DFT results

CF2C(O)O(a) → CFC(O)O(a) + F(a) on the Rh(211) facet
functional: harmonic transition-state theory on RPBE//rev-vdW-DF2
log10 of the forward rate constant in s⁻¹ (200 °C): 5.0
log10 of the forward rate constant in s⁻¹ (300 °C): 6.4
log10 of the forward rate constant in s⁻¹ (400 °C): 7.4
log10 of the backward rate constant in s⁻¹ (300 °C, per site at unit coverages): 1.1

MoHOF3* + H* -> MoOF3* + H2* on Mo (110)
functional: harmonic transition-state theory on optB88-vdW//rev-vdW-DF2
remark: the same calculation in rev-vdW-DF2 missed its lab check on barriers; only an estimate, as no saddle converged
log10 of the forward rate constant in s⁻¹ (200 °C, per site at unit coverages): 4.6
log10 of the forward rate constant in s⁻¹ (300 °C, per site at unit coverages): 6.2
log10 of the forward rate constant in s⁻¹ (400 °C, per site at unit coverages): 7.4
log10 of the backward rate constant in s⁻¹ (300 °C, per site at unit coverages): 8.0

elementary step CH3C(CH)NCH* + * → CH2C(CH)NCH* + H* on CoSi2(111) with Si termination
functional: harmonic transition-state theory on RPBE//rev-vdW-DF2
log10 of the forward rate constant in s⁻¹ (200 °C): 1.3
log10 of the forward rate constant in s⁻¹ (300 °C): 3.3
log10 of the forward rate constant in s⁻¹ (400 °C): 4.7
log10 of the backward rate constant in s⁻¹ (300 °C, per site at unit coverages): 7.0

elementary step Al(CH3)3Cl* + TaCl4* → Al(CH3)2Cl* + Ta(CH3)Cl4* on Al-terminated Al3Ta(110)
functional: harmonic transition-state theory on r2SCAN+rVV10//rev-vdW-DF2
remark: the same calculation in rev-vdW-DF2 missed its lab check on barriers; the program warned about an electronic state
log10 of the forward rate constant in s⁻¹ (200 °C, per site at unit coverages): -1.6
log10 of the forward rate constant in s⁻¹ (300 °C, per site at unit coverages): 0.8
log10 of the forward rate constant in s⁻¹ (400 °C, per site at unit coverages): 2.4

surface reaction SiH3F_ads → SiH3_ads + F_ads on tetragonal MoSi2(110) terminated by both Mo and Si atoms
functional: harmonic transition-state theory on rev-vdW-DF2
remark: this method missed its lab check on barriers; it probably has a faster way to split
log10 of the forward rate constant in s⁻¹ (200 °C): 5.7
log10 of the forward rate constant in s⁻¹ (300 °C): 6.9
log10 of the forward rate constant in s⁻¹ (400 °C): 7.8
log10 of the backward rate constant in s⁻¹ (300 °C, per site at unit coverages): 10.3
log10 of the reaction probability per collision from the gas (300 °C): 0.0

the reaction CH3NC(CH3)(O)NCH3* → CH3NC(CH3)O* + CH3N* on Ru(10-11)
functional: harmonic transition-state theory on RPBE//rev-vdW-DF2
log10 of the forward rate constant in s⁻¹ (200 °C): 9.3
log10 of the forward rate constant in s⁻¹ (300 °C): 10.1
log10 of the forward rate constant in s⁻¹ (400 °C): 10.6
log10 of the backward rate constant in s⁻¹ (300 °C, per site at unit coverages): -4.8

the reaction cyclo[CCHCHCCHCH]* → CHCHCCHCHC* on W(110)
functional: harmonic transition-state theory on optB88-vdW//rev-vdW-DF2
remark: the same calculation in rev-vdW-DF2 missed its lab check on barriers
log10 of the forward rate constant in s⁻¹ (200 °C): 5.4
log10 of the forward rate constant in s⁻¹ (300 °C): 6.7
log10 of the forward rate constant in s⁻¹ (400 °C): 7.7
log10 of the backward rate constant in s⁻¹ (300 °C): -6.1

Langmuir–Hinshelwood reaction of Ta(NH2)F5* with H* yielding Ta(NH2)F4* and HF* on N-terminated epsilon-TaN(10-11)
functional: harmonic transition-state theory on rev-vdW-DF2
remark: this method missed its lab check on barriers; a bond is so stretched that an adsorbate may be little more than its pieces; freeing the products takes more than this barrier; the barrier may be far too high, as the path may not begin at the reactant's lowest pose; the path may not begin at the reactant's pose; only an estimate, as no saddle converged; a reactant or product has no intact minimum
log10 of the forward rate constant in s⁻¹ (200 °C, per site at unit coverages): -3.1
log10 of the forward rate constant in s⁻¹ (300 °C, per site at unit coverages): -0.3
log10 of the forward rate constant in s⁻¹ (400 °C, per site at unit coverages): 1.7

H2* → 2 H* on the Al-terminated (100) surface of RuAl
functional: harmonic transition-state theory on r2SCAN+rVV10//rev-vdW-DF2
remark: the same calculation in rev-vdW-DF2 missed its lab check on barriers
log10 of the forward rate constant in s⁻¹ (200 °C): 1.6
log10 of the forward rate constant in s⁻¹ (300 °C): 3.0
log10 of the forward rate constant in s⁻¹ (400 °C): 4.0
log10 of the backward rate constant in s⁻¹ (300 °C, per site at unit coverages): 4.5
log10 of the reaction probability per collision from the gas (300 °C): -8.7

reaction AlH3(N(CH3)3)* → AlH3* + N(CH3)3* on Al-terminated γ-TiAl(110)
functional: harmonic transition-state theory on r2SCAN+rVV10//rev-vdW-DF2
remark: the same calculation in rev-vdW-DF2 missed its lab check on barriers; the slab's lower magnetic state isn't used
log10 of the forward rate constant in s⁻¹ (200 °C): 1.4
log10 of the forward rate constant in s⁻¹ (300 °C): 3.4
log10 of the forward rate constant in s⁻¹ (400 °C): 4.8
log10 of the backward rate constant in s⁻¹ (300 °C, per site at unit coverages): 5.2
log10 of the reaction probability per collision from the gas (300 °C): 0.0

the reaction W(N(CH3)2)2* → W(CH3NCH2)(N(CH3)2)* + H* on Si-terminated tetragonal WSi2(112)
functional: harmonic transition-state theory on optB88-vdW//rev-vdW-DF2
remark: the same calculation in rev-vdW-DF2 missed its lab check on barriers
log10 of the forward rate constant in s⁻¹ (200 °C): 5.8
log10 of the forward rate constant in s⁻¹ (300 °C): 7.2
log10 of the forward rate constant in s⁻¹ (400 °C): 8.1
log10 of the backward rate constant in s⁻¹ (300 °C, per site at unit coverages): 3.1

dissociation of adsorbed CH2CCHCC into adsorbed CHCCHCC and H on the Al/Ni-terminated NiAl(110) surface
functional: harmonic transition-state theory on r2SCAN+rVV10//rev-vdW-DF2
remark: the same calculation in rev-vdW-DF2 missed its lab check on barriers
log10 of the forward rate constant in s⁻¹ (200 °C): 3.1
log10 of the forward rate constant in s⁻¹ (300 °C): 4.9
log10 of the forward rate constant in s⁻¹ (400 °C): 6.2
log10 of the backward rate constant in s⁻¹ (300 °C, per site at unit coverages): 8.5

the reaction SiIN(CH3)2* → N(CH3)2* + SiI* on Si-terminated C49-TiSi2(021) (axes a < c < b)
functional: harmonic transition-state theory on RPBE//rev-vdW-DF2
log10 of the forward rate constant in s⁻¹ (200 °C): 11.3
log10 of the forward rate constant in s⁻¹ (300 °C): 11.7
log10 of the forward rate constant in s⁻¹ (400 °C): 11.9
log10 of the backward rate constant in s⁻¹ (300 °C, per site at unit coverages): 8.5

surface reaction MoF6_ads + H_ads → MoF5_ads + HF_ads on Si-terminated Mo3Si(110)
functional: harmonic transition-state theory on RPBE//rev-vdW-DF2
log10 of the forward rate constant in s⁻¹ (200 °C, per site at unit coverages): -5.3
log10 of the forward rate constant in s⁻¹ (300 °C, per site at unit coverages): -2.1
log10 of the forward rate constant in s⁻¹ (400 °C, per site at unit coverages): 0.2
log10 of the backward rate constant in s⁻¹ (300 °C, per site at unit coverages): -0.1

the reaction SiHF2* → SiF2* + H* on Ni/Si-terminated NiSi(111)
functional: harmonic transition-state theory on rev-vdW-DF2
remark: this method missed its lab check on barriers
log10 of the forward rate constant in s⁻¹ (200 °C): 9.7
log10 of the forward rate constant in s⁻¹ (300 °C): 10.2
log10 of the forward rate constant in s⁻¹ (400 °C): 10.5
log10 of the backward rate constant in s⁻¹ (300 °C, per site at unit coverages): 6.0

elementary step COOH* + * → CO* + OH* on Co(0001)
functional: harmonic transition-state theory on r2SCAN+rVV10//rev-vdW-DF2
remark: the same calculation in rev-vdW-DF2 missed its lab check on barriers; the saddle is mainly another motion than the bond's breaking
log10 of the forward rate constant in s⁻¹ (200 °C): 8.6
log10 of the forward rate constant in s⁻¹ (300 °C): 9.4
log10 of the forward rate constant in s⁻¹ (400 °C): 9.9
log10 of the backward rate constant in s⁻¹ (300 °C, per site at unit coverages): -1.0

CHOH(a) → COH(a) + H(a) on the Ir(111) facet
functional: harmonic transition-state theory on rev-vdW-DF2
remark: this method missed its lab check on barriers
log10 of the forward rate constant in s⁻¹ (200 °C): 9.2
log10 of the forward rate constant in s⁻¹ (300 °C): 9.8
log10 of the forward rate constant in s⁻¹ (400 °C): 10.1
log10 of the backward rate constant in s⁻¹ (300 °C, per site at unit coverages): 2.9

the reaction Al(CH3)2Cl* → Al(CH3)2* + Cl* on Al-terminated θ-CuAl2(001)
functional: harmonic transition-state theory on RPBE//rev-vdW-DF2
log10 of the forward rate constant in s⁻¹ (200 °C): 8.5
log10 of the forward rate constant in s⁻¹ (300 °C): 9.2
log10 of the forward rate constant in s⁻¹ (400 °C): 9.6
log10 of the backward rate constant in s⁻¹ (300 °C, per site at unit coverages): 12.3
log10 of the reaction probability per collision from the gas (300 °C): -3.5

the reaction CuO(hfac)* → CuO* + hfac* on Cu(111), hfac: hexafluoroacetylacetonate
functional: harmonic transition-state theory on r2SCAN+rVV10//rev-vdW-DF2
remark: the same calculation in rev-vdW-DF2 missed its lab check on barriers
log10 of the forward rate constant in s⁻¹ (200 °C): 3.1
log10 of the forward rate constant in s⁻¹ (300 °C): 4.8
log10 of the forward rate constant in s⁻¹ (400 °C): 6.1
log10 of the backward rate constant in s⁻¹ (300 °C, per site at unit coverages): 11.1

reaction H2* + Cl* → HCl* + H* on Si-terminated MnP-type RhSi(011) (axes b < a < c)
functional: harmonic transition-state theory on r2SCAN+rVV10//rev-vdW-DF2
remark: the same calculation in rev-vdW-DF2 missed its lab check on barriers
log10 of the forward rate constant in s⁻¹ (200 °C, per site at unit coverages): -0.4
log10 of the forward rate constant in s⁻¹ (300 °C, per site at unit coverages): 1.3
log10 of the forward rate constant in s⁻¹ (400 °C, per site at unit coverages): 2.5
log10 of the backward rate constant in s⁻¹ (300 °C, per site at unit coverages): 10.1

formation of Mo(HCl)(NH2)Cl4* from Mo(NH3)Cl5* on the Mo/N-terminated (001) surface of β-Mo2N
functional: harmonic transition-state theory on optB88-vdW//rev-vdW-DF2
remark: the same calculation in rev-vdW-DF2 missed its lab check on barriers; only an estimate, as no saddle converged
log10 of the forward rate constant in s⁻¹ (200 °C): -8.3
log10 of the forward rate constant in s⁻¹ (300 °C): -4.5
log10 of the forward rate constant in s⁻¹ (400 °C): -1.8

dissociation of adsorbed CH3C(CH)NCCH into adsorbed CH3C(C)NCCH and H on the Co/Si-terminated CoSi(100) surface
functional: harmonic transition-state theory on rev-vdW-DF2
remark: this method missed its lab check on barriers
log10 of the forward rate constant in s⁻¹ (200 °C): 1.0
log10 of the forward rate constant in s⁻¹ (300 °C): 3.2
log10 of the forward rate constant in s⁻¹ (400 °C): 4.7
log10 of the backward rate constant in s⁻¹ (300 °C, per site at unit coverages): 7.5

the reaction Al(CH3CH(CH2)CH3)(Me-amd)* → Al(CH3CH(CH2)CH3)* + Me-amd* on Al/Ir-terminated IrAl(110), Me-amd: N,N'-dimethylacetamidinate
functional: harmonic transition-state theory on r2SCAN+rVV10//rev-vdW-DF2
remark: the same calculation in rev-vdW-DF2 missed its lab check on barriers
log10 of the forward rate constant in s⁻¹ (200 °C): 4.2
log10 of the forward rate constant in s⁻¹ (300 °C): 5.6
log10 of the forward rate constant in s⁻¹ (400 °C): 6.7
log10 of the backward rate constant in s⁻¹ (300 °C, per site at unit coverages): 6.2

elementary step CH3N* + * → CH3* + N* on Mo5Si3(110) with Si termination
functional: harmonic transition-state theory on rev-vdW-DF2
remark: this method missed its lab check on barriers
log10 of the forward rate constant in s⁻¹ (200 °C): -9.7
log10 of the forward rate constant in s⁻¹ (300 °C): -5.6
log10 of the forward rate constant in s⁻¹ (400 °C): -2.7
log10 of the backward rate constant in s⁻¹ (300 °C, per site at unit coverages): -4.7